tetragonal K2Sc2As2O in I4/mmm / GGA-PBEsol / density of states within about 0.4 eV of the Fermi level 0.203 states/eV per atom
tetragonal ordered Fe3Ga0.5Al0.5 in P4/mmm, Ge_Al defect, 1 in 4 / r2SCAN-L / density of states within about 0.4 eV of the Fermi level 0.499 states/eV per atom / spin polarisation near the Fermi level -41.01 % / net spin moment of the cell 55.84 μB / largest spin moment on one atom 2.432 μB
tetragonal TiTaIr2 in P4/mmm / GGA-PBEsol / density of states within about 0.4 eV of the Fermi level 0.642 states/eV per atom
trigonal BaLaNi2As2 in P-3m1, Sb_As defect, 1 in 8 / r²SCAN / density of states within about 0.4 eV of the Fermi level 0.609 states/eV per atom
orthorhombic NbMoAg2Al4 in Pmm2, Mo_Al^{0} defect (site 4 of 4), 32-atom cell / mBEEF / density of states within about 0.4 eV of the Fermi level 0.601 states/eV per atom
hexagonal Pt2B in P63/mmc, Ir_Pt defect, 1 in 16 / DFT-LDA / density of states within about 0.4 eV of the Fermi level 0.506 states/eV per atom
orthorhombic CaTi2O4 in Cmcm, Na_Ti defect, 12.5% Na / rMS-RPBEl / density of states within about 0.4 eV of the Fermi level 0.282 states/eV per atom
rhombohedral LiIrPb2O6 in R3 / AM05 / density of states within about 0.4 eV of the Fermi level 0.376 states/eV per atom
orthorhombic TiClI2 in Ama2, V_Cl^{0} defect, 32-atom cell / rVV10 / density of states within about 0.4 eV of the Fermi level 0.849 states/eV per atom / spin polarisation near the Fermi level 24.25 % / net spin moment of the cell 1.651 μB / largest spin moment on one atom 0.292 μB
Zr5Sb3Se in P63/mcm, S substituting for Se, 1 in 4 / r²SCAN / density of states within about 0.4 eV of the Fermi level 0.549 states/eV per atom
orthorhombic SrMg5Zn2 in Immm, Ag_Mg defect (10-fold site), 1 in 15 / GGA-PBEsol / density of states within about 0.4 eV of the Fermi level 0.478 states/eV per atom
monoclinic HfZr2TaSe8 in C2/m / HSE06+D3(BJ) / density of states within about 0.4 eV of the Fermi level 0.237 states/eV per atom